* tetragonal BiGa3Te2(001) surface (space group No. 139): RPBE vacuum work function 4.61 eV